Calculated properties

Task: estimate the r²SCAN+rVV10 result for C$_{8}$H$_{9}$BrF$_{3}$NO in P1.
Answer: shear modulus 7.0 GPa, Young's modulus (Y) 17.9 GPa, lateral contraction ratio ν 0.27, density 1.97 g/cm³, bulk modulus B 12.8 GPa and universal anisotropy index A^U 1.2